DFT results

| Crystal | System | Theory | Remark | ⁶⁹Ga nuclear quadrupole coupling eQV_zz/h [MHz] | net unpaired spin inside the atomic Voronoi polyhedron [electrons] |
|---|---|---|---|---|---|
| wurtzite GaN | P_{N}–B_{Ga} complex, charge +1, spin 1/2, about Cs symmetry, nucleus: Ga with 4 N at 1.93 to 2.00 Å, 4.37 Å from the atom with the most spin, mean of 2 alike | DD-PBE0 on HSE06 geometries | this charge is never the stable one | 12.0 | 0.003 |